r²SCAN+U predicts that TlPuAs₂O₈ (C2/m, monoclinic) has a number of electrons in occupied 2p states per O atom of 4.8 and a centre of gravity of the occupied O 2p states with respect to the top of the valence band of -2.52 eV. r²SCAN+rVV10 predicts that C14H22Cd2N6O12 (P-1) has a number of electrons in occupied 4d states per Cd atom of 10, a centre of gravity of the occupied Cd 4d states with respect to the top of the valence band of -6.20 eV, a number of electrons in occupied 2p states per C atom of 2.7, a centre of gravity of the occupied C 2p states with respect to the top of the valence band of -4.87 eV, a number of electrons in occupied 2p states per O atom of 4.7 and a centre of gravity of the occupied O 2p states with respect to the top of the valence band of -3.46 eV. DFT (r2SCAN) gives Pt₅Fe₂Ge (Pbam, orthorhombic) a number of electrons in occupied 4p states per Ge atom of 2.9 and a centroid of the occupied Ge 4p PDOS (E_F = 0) of -5.49 eV. DFT (r2SCAN) gives defect pyrochlore TcPbO₃ a number of electrons in occupied 2p states per O atom of 4.9 and a centroid of the occupied O 2p PDOS (E_F = 0) of -4.48 eV. DFT (r2SCAN) predicts that Ba₂PbSi₂O₁₀S (Pnma, orthorhombic) has a number of electrons in occupied 5p states per Ba atom of 6.0, a centre of gravity of the occupied Ba 5p states with respect to the top of the valence band of -10.55 eV, a number of electrons in occupied 6s states per Pb atom of 1.7, a centre of gravity of the occupied Pb 6s states with respect to the top of the valence band of -5.00 eV, a number of electrons in occupied 6p states per Pb atom of 1.0 and a centre of gravity of the occupied Pb 6p states with respect to the top of the valence band of -2.47 eV. DFT (r2SCAN) gives Ru₄V₃Si (R3̄m, rhombohedral) a number of electrons in occupied 3d states per V atom of 3.8, a centroid of the occupied V 3d PDOS (E_F = 0) of -2.76 eV, a number of electrons in occupied 4d states per Ru atom of 7.4, a centroid of the occupied Ru 4d PDOS (E_F = 0) of -3.55 eV, a number of electrons in occupied 3p states per Si atom of 2.8 and a centroid of the occupied Si 3p PDOS (E_F = 0) of -4.99 eV. DFT (r2SCAN) predicts that Co₄Ca₃Si₄ (I4̄3m, cubic) has a number of electrons in occupied 3d states per Co atom of 8.1, a centroid of the occupied Co 3d PDOS (E_F = 0) of -1.77 eV, a number of electrons in occupied 3p states per Si atom of 3.3 and a centroid of the occupied Si 3p PDOS (E_F = 0) of -2.96 eV. DFT (r2SCAN) predicts that KBr2F11 (I4/mcm) has a number of electrons in occupied 3p states per K atom of 6.0, a centre of gravity of the occupied K 3p states with respect to the top of the valence band of -10.17 eV, a number of electrons in occupied 4p states per Br atom of 2.1, a centre of gravity of the occupied Br 4p states with respect to the top of the valence band of -7.39 eV, a number of electrons in occupied 2p states per F atom of 5.4 and a centre of gravity of the occupied F 2p states with respect to the top of the valence band of -2.91 eV.